First-principles data

Calculations on corundum-type Mg4Ta2O9 (P-3c1) with r²SCAN yield a stabilization energy due to electron self-trapping of 0.66 eV, an electron polaron level depth (E_CBM − ε_pol) of 1.94 eV and a depth of the self-trapped electron level on Ta of 1.94 eV.